DFT results

Q: What does GGA-PBEsol give for Ir₂NiRuAl₄ in Cmmm?
A: The formation energy is -0.84 eV per atom.

Task: estimate the WC result for NiZnTi₂O₆ in R3 (remark: doubtful: it includes the strain energy of another functional's geometry).
Answer: formation energy -2.42 eV per atom

Q: What does PBE+D3 give for AlBNP in P-6m2?
A: The formation energy is -0.53 eV per atom.

Q: What does GGA-PBE give for Ca₂Ni₂Ge in Fdd2?
A: The formation energy is -0.43 eV per atom.

Task: estimate the r²SCAN result for LiBiHf₂O₆ in R3 (remark: doubtful: it includes the strain energy of another functional's geometry).
Answer: formation energy -2.96 eV per atom

Task: estimate the DFT-LDA result for Ge₂BiSb₃Te₈ in Cm (remark: doubtful: it includes the strain energy of another functional's geometry).
Answer: formation energy -0.09 eV per atom

Task: estimate the PBE+U result for Eu2Rh4Pt3In16 in Cmmm.
Answer: formation energy -0.40 eV per atom

Q: What does GGA-PBE give for Zr2IrRuNi2Si4 in C222?
A: The formation energy is -0.82 eV per atom.